DFT results

When TiTaC2 (space group R-3m) (under biaxial strain of -1.5% in the (0001) plane) is calculated with PET-OMat-S (machine-learned potential), the atomic volume is 10.5 A^3/atom. When AuAgCu2 (space group P4/mmm) is calculated with PET-OMAD-S (machine-learned potential), the formation energy from the elements is 0.00 eV per atom. We ran HSE06+D3(BJ) on ordered Cd0.5Hg0.5S (space group P3m1) and found that its computed minimum direct band gap is 1.242 eV. We ran LDA on CdSSe4 (space group Pmn21) and found that its m_e* is 0.29 mₑ.